We ran DFT (PBEsol) on the Si vacancy on Lu/Si-terminated CrB-type LuSi(001) (ideal cut) (remark: the same calculation in r2SCAN missed its lab check on pure metals' adatoms; this ideal face wouldn't be stable in equilibrium) and found that its migration energy along [100] is 1.39 eV, its activation energy for diffusion along [100] (formation + migration), stoichiometric crystal at 300 °C is 2.36 eV, its E_m (⊥ [100]) is 2.22 eV and its ΔE_f + ΔE_m for diffusive transport perpendicular to [100], stoichiometric crystal at 300 °C is 3.19 eV.
We ran transition-state theory on r²SCAN+rVV10 on an isolated W adatom on Mo(110) with 25% Si in the top layer (remark: not checked against measurements; the added element's arrangement is assumed; the prefactor is assumed, and may be tenfold off) and found that its exchange rate per path with a surface atom at 25 °C is 0.33 s⁻¹, its exchange rate per path with a surface atom at 100 °C is 130 s⁻¹, its exchange rate per path with a surface atom at 250 °C is 130000 s⁻¹ and its exchange rate per path with a surface atom at 400 °C is 5.6e+06 s⁻¹.
We ran transition-state theory on rev-vdW-DF2//r²SCAN+rVV10 on the reaction [C5H7O2]* + WCl5 → Cl* + [C5H7O2]WCl4 at a full inhibitor layer of acetylacetone (enol) (bound by Hacac + NH2* → C5H7O2* + NH3; 3.4 per nm²) on amorphous Si3N4 surface with 4.3 NH2 nm⁻² and 4.3 NH nm⁻² (10 Pa gas pressure, 1.16 nm² cell) (remark: not checked against measurements; a higher saddle may lie on the way; from a constrained structure, not a true saddle; its edge-sharing tetrahedra may be unusually reactive; one patch of a glass that a learned potential made; the slab has a lower form; with estimated vibrations) and found that its Arrhenius activation energy E_a with the adsorbed state as initial state, T = 400 °C is 4.15 eV, its log10 of the surface reaction rate constant relative to the adsorbed state, k in s⁻¹, T = 400 °C is -17.8, its log10 k_r (reverse reaction, k_r in s⁻¹) at 400 °C is -5.5 and its log10 of the reaction probability per surface collision at 400 °C is -25.2.
When the gas-phase reaction Mo(O)Et4 → Mo(O)HEt3 + C2H4 is calculated with PBE0-D3(BJ)//ωB97M-V (remark: not checked against measurements), the one-step enthalpic barrier at 298 K is 100.4 kJ mol⁻¹.
We ran r²SCAN-D4//ωB97X-D3(BJ) on gaseous TiCl2I⁻ (triplet, anion of: dichloroiodotitanium) (remark: the singlet is spin-contaminated, so the true gap is probably about twice this) and found that its E(singlet) − E(triplet) is 0.28 eV.
When the gas-phase reaction HfCpCl3 + SiF(OH)(OSiH3)2 → Hf(OSiF(OSiH3)2)Cl3 + CpH (second reactant: a molecular model of a silanol beside a fluoride; surface modeled: silica) is calculated with transition-state theory with Eckart tunneling on ωB97M-V//ωB97X-D3(BJ) (remark: not checked against measurements; another of the model's groups binds in the highest saddle, which may lie too low), the decadic logarithm of the reaction rate constant in cm³ per molecule per second at 100 °C in the high-pressure limit is -26.1, the decadic logarithm of the reaction rate constant in cm³ per molecule per second at 200 °C in the high-pressure limit is -24.5, the decadic logarithm of the reaction rate constant in cm³ per molecule per second at 300 °C in the high-pressure limit is -23.4 and the decadic logarithm of the reaction rate constant in cm³ per molecule per second at 400 °C in the high-pressure limit is -22.6.
When the F-43m SiGe host with carbon incorporated at 3.7% of the silicon lattice positions (8.7×10²⁰ cm⁻³) (non-SOC calculation, ordered alloy host at its undoped r2SCAN lattice constants, periodic neutral impurity array) is calculated with r2SCAN meta-GGA (remark: not checked against measurements), the energy of the lowest split conduction-band-edge level in the doped crystal relative to the undoped edge is -0.026 eV, the spectral weight carried by the lowest level arising from the conduction-band-edge splitting is 57 %, the dopant-induced shift of the second-lowest CBM sublevel is 0.043 eV and the unfolding weight of the second CBM sublevel in order of increasing energy is 40 %.
When tetrakis(dimethylamido)hafnium adsorbed on a full inhibitor layer of 1,2,4-triazole (bound by triazole → C2H3N3*; 2.7 per nm²), less one molecule per cell, on bare W(110) slab (10 Pa gas pressure, 1.48 nm² cell) is calculated with transition-state theory on optB88-vdW//r²SCAN+rVV10 (remark: not checked against measurements; with estimated vibrations), the log10 θ_mol,eq (fractional, non-reactive) at 250 °C is -1.4.
When the gas-phase ion-pair formation e⁻ + AcOMe → CH3OCO⁺ + CH3⁻ + e⁻ (parent molecule: methyl acetate) is calculated with r²SCAN-D4//ωB97X-D3(BJ) (remark: not checked against measurements), the reaction threshold energy from thermochemistry at 0 K is 11.34 eV.
We ran DFT (PBEsol) on Sr/W co-substituted Pca2₁ ZrO2 (Sr on 3.12% of cation sites, W on 3.12% of cation sites) (fully relaxed, single Zr30SrWO64 SQS) (remark: not checked against measurements) and found that its ε_∞ (mean) is 5.55.
We ran PBE0-D3(BJ)//ωB97X-D3(BJ) on the gas-phase dissociative electron attachment e⁻ + tBuF → tBu + F⁻ (parent molecule: tert-butyl fluoride) (remark: not checked against measurements) and found that its reaction threshold energy from thermochemistry at 0 K is 1.53 eV.
We ran LAK on r²SCAN geometries on the 18 Ga atoms in amorphous InGaZnO_x (In/Ga/Zn molar ratio 1/1/2) (defect-free, melt-quenched sample 4) (remark: such values missed their lab check; a learned potential made the glass) and found that its average absolute nuclear quadrupole coupling constant C_Q of ⁷¹Ga across all sites is 15.2 MHz, its mean gallium-71 quadrupolar coupling magnitude C_Q for the 15 atoms with 4 oxygen nearest neighbours is 15.1 MHz and its mean gallium-71 quadrupolar coupling magnitude C_Q for the 3 atoms with 5 oxygen nearest neighbours is 15.8 MHz.
We ran PBEsol on HSE06 geometries on interstitial Ru in diamond cubic Si (Fd-3m) (charge 0, spin 1, about Td symmetry, nucleus: Si with 4 Si at 2.35 to 2.39 Å and 1 Ru at 2.74 Å, 2.74 Å from the atom with the most spin, mean of 6 alike) and found that its integrated spin magnetization in the atom's Voronoi volume is 0.024 electrons.
When a free pair of neutral neon and potassium atoms (minimum-energy electronic state among those found) is calculated with scalar-relativistic r²SCAN, the highest occupied molecular orbital energy at a separation of 0.9 Å is -2.60 eV, the highest occupied molecular orbital energy at a separation of 1 Å is -2.57 eV, the highest occupied molecular orbital energy at a separation of 1.1 Å is -2.55 eV, the highest occupied molecular orbital energy at a separation of 1.2 Å is -2.50 eV, the highest occupied molecular orbital energy at a separation of 1.3 Å is -2.46 eV and the highest occupied molecular orbital energy at a separation of 1.4 Å is -2.43 eV.
When an In atom (bonded to 6 O; 2.73 Å from the defect) at interstitial H (charge -1; as a hydroxyl; nearest metals In at 2.6 Å, In at 2.7 Å, Ga at 2.8 Å, In at 2.8 Å and In at 3.0 Å) in amorphous InGaZnO4 quenched at 270 K/ps is calculated with r2SCAN meta-GGA (remark: such values missed their lab check, which had only other elements; a learned potential made the glass; metals trap two of the electrons, and in HSE06 such forms are almost never as stable as charge +1; includes a lasting rearrangement of the glass), the C_Q(¹¹⁵In) is -396 MHz and the η_Q is 0.31.
When the gas-phase dissociation InCp⁺ → In + Cp⁺ is calculated with ωB97M-V//ωB97X-D3(BJ) (remark: not checked against measurements), the E_diss at 0 K is 3.67 eV.
When Fe replacing In at the I_2 fault, (0001) plane, in InN (P6_3mc) (charge state 0) is calculated with r2SCAN meta-GGA (remark: not checked against measurements), the E_seg at the site nearest the fault plane, negative for binding is 0.014 eV, the segregation energy at the lowest-energy site near the fault (negative = bound) is -0.008 eV and the change in fault energy per 1% of sites, estimated for a dilute random solid solution is -0.6 mJ/m².
When the V_Ti–N complex in TiAl3 (I4/mmm) (N coordinated by 4 Al and 1 Ti) is calculated with r2SCAN meta-GGA (remark: not checked against measurements), the interstitial N–vacancy binding energy without zero-point correction (positive = attractive) is 0.16 eV and the E_b of interstitial N to the vacancy (with ZPE, E_b > 0 for attraction) is 0.17 eV.
We ran B2GP-PLYP-D3(BJ)//ωB97X-D3(BJ) on gaseous TaS (name: tantalum monosulfide) (remark: not checked against measurements; includes a large, rough spin-orbit shift; a ground state's spin is unsure; spin-contaminated) and found that its EA_v is 0.88 eV.
When an In atom (bonded to 6 O; to 5 O without the defect; 3.07 Å from the defect) at interstitial H (charge -1; as a hydroxyl; nearest metals Zn at 2.1 Å, In at 2.4 Å, Zn at 2.5 Å, Zn at 2.6 Å and Zn at 2.9 Å) in amorphous In-Ga-Zn oxide (In:Ga:Zn = 5:1:6) is calculated with r2SCAN meta-GGA (remark: not checked against measurements; a learned potential made the glass; the structure isn't a minimum in HSE06; it may ionize in a larger cell; metals trap two of the electrons, and in HSE06 such forms are almost never as stable as charge +1; includes a lasting rearrangement of the glass; without the cell's charged background, about 0.2 eV higher per unit of positive charge; with the core hole its sign may differ), the initial-state contribution to the In 1s binding energy shift from the average over In atoms in the defect-free film is 0.44 eV and the defect-induced initial-state shift in the In 1s binding energy of the same atom is 0.34 eV.
When an O atom (bonded to 1 In, 1 Ga and 1 Zn; 3.24 Å from the defect) at an O vacancy holding one H (charge -1; as H on metal; the missing O was bonded to 2 In, 1 Ga and 1 Zn; nearest metals Zn at 1.9 Å, In at 2.0 Å, In at 2.5 Å, Ga at 2.6 Å and Zn at 3.2 Å) in amorphous In-Ga-Zn oxide (In:Ga:Zn = 2:1:2) is calculated with r2SCAN meta-GGA (remark: such values missed their lab check; a learned potential made the glass; metals trap two of the electrons, and in HSE06 such forms are almost never as stable as charge +1), the ¹⁷O NMR quadrupolar coupling parameter C_Q is 3.27 MHz and the η_Q is 0.69.
When the reaction MoO2Cl2 → MoO2Cl* + Cl* at a full inhibitor layer of 3-hexyne (bound by hexyne → C6H9* + ½ H2; 2.7 per nm²) on bare Cu(111) slab (cell footprint 1.48 nm²) is calculated with optB88-vdW//r²SCAN+rVV10 (remark: not checked against measurements), the TS energy relative to separated reactants is -0.95 eV, the TS energy on the inhibited surface relative to that on the uninhibited surface, each at its best site is -0.15 eV and the reaction energy with the products still adsorbed, referenced to the separated reactants is -0.93 eV.
We ran rev-vdW-DF2 on the reaction Ir(EtCp)(cod)* → Ir(cyclo[CH2CH2CHCHCH2CHCHCH])(EtCp)* + H* on Al/Ir-terminated IrAl(110) precovered with 4.5 Al per nm² (1.79 nm² cell, cod: 1,5-cyclooctadiene) and found that its d_TS(C-H), breaking bond is 1.45 Å, its imaginary frequency of the transition state (magnitude, rigid slab) is 1006 1/cm, its q_Bader(ads) at the TS is -2.29 e and its ZPVE correction to the forward barrier height is -0.19 eV.
When a surface Al atom (bonded to 3 N, and to N of the adsorbate; 0.1 Å above the adsorbate-free surface's top heavy atom) beside the adsorbed product of the step SiMe3(NMe2) → SiMe3* + NMe2* on clean AlN(10-10) slab (surface coverage 1.08 nm⁻²) is calculated with r²SCAN ΔSCF on r²SCAN+rVV10 geometries (remark: its lab check passed, but had no case like this; its calibration, in a metal, may not carry over; the product may have lower forms), the Al 2p3/2 BE (vs. E_vac of the adsorbate-free surface, one-point calibration to experiment) is 77.89 eV.